Simulation summary

crystal & space group & case & method & remark & result \\
\hline
In$_2$AlP$_2$As & Cm & - & revPBE+D3(BJ) & - & heat of formation -0.26 eV/atom \\
ordered BaZr$_{0.5}$Ti$_{0.5}$O$_3$ & Fm-3m & Ta$_{\mathrm{Ti}}$, 1/4 substitution & DFT-PBE & - & a-axis length 8.292 Å; avg. dopant–NN distance (6 neighbors) 2.012 Å; change in average atomic volume 1.145 % \\
MoSeTe & P6$_3$mc & ultrathin sheet, 2-layer slab & DFT (LDA) & doubtful & E$_{vac}$ − E$_{VBM}$ 4.50 eV \\
PbSnTe2 & R-3m & (11-20) surface, 9.0 Å film & DFT-PBE & - & γ$_{surf}$ 0.22 J/m² \\
ordered HgS$_{0.5}$Te$_{0.5}$(11-20) slab & P3m1 & 4.4-Å-thick slab & DFT-PBEsol & - & average nearest-neighbor distance 2.524 Å; film thickness measured between the outermost atomic centers 3.068 Å; shortest nearest-neighbor distance 2.447 Å \\
Li2Ag & R3m & (11-20) surface, 7.4 Å film & DFT-PBE & - & γ$_{surf}$ 0.53 J/m² \\
InTaS2Se2 & Pm & sheet, 3 layers & DFT-r2SCAN & doubtful & E$_{vac}$ − E$_{VBM}$ 5.85 eV \\
ordered Hf$_{0.5}$Zr$_{0.5}$O$_2$ & Pmn2$_1$ & Ti$_{\mathrm{Zr}}$, 1/4 substitution & PET-OMat-S+D3(BJ) (machine-learned potential) & - & substitutional energy 1.46 eV \\
hexagonal close-packed titanium & - & Ti$_{\mathrm{i}}^{0}$, 36-atom supercell, referenced to the pure elements & DFT-PBE & - & ΔE$_f$ 2.79 eV \\
TiSnS4 & P2/m & sheet, 1 layer & PET-OMat-S (machine-learned potential) & doubtful: it includes the strain energy of another functional's geometry & heat of formation -0.77 eV/atom \\
ordered InP$_{0.5}$As$_{0.25}$Sb$_{0.25}$ & Amm2 & - & DFT-r2SCAN & - & a-axis length 4.322 Å; unit-cell edge length b 8.658 Å; unit-cell edge length c 12.27 Å \\
CoCuAl$_2$(010) slab & Cmmm & 9.8-Å-thick slab & DFT (LDA) & - & γ$_{surf}$ 2.26 J/m² \\